Computed values

gallium aluminum iridium oxide (Ga<sub>2</sub>Al<sub>5</sub>IrO<sub>12</sub>) (P-1, #2)
functional: HSE06 with spin-orbit coupling where it matters, over all directions
effective mass of electrons: 0.38 mₑ

lanthanum nickel hafnium oxide (La<sub>2</sub>NiHfO<sub>6</sub>) (P2<sub>1</sub>/c, #14)
functional: r2SCAN+U+rVV10, without spin-orbit coupling, over all directions
effective mass of electrons: 16.66 mₑ

Si5O(AsO4)6 (R-3)
functional: r2SCAN+rVV10, without spin-orbit coupling, over all directions
effective mass of electrons: 0.55 mₑ

8H-silicon carbide (P6<sub>3</sub>mc, #186)
functional: r2SCAN
effective mass of electrons: 0.37 mₑ
measured: SiC (α, wurtzite, P63mc): electron mass 0.6 m_e

Mg3ZnO4 (Pmn21)
functional: HSE06 with spin-orbit coupling where it matters, over all directions
effective mass of electrons: 0.36 mₑ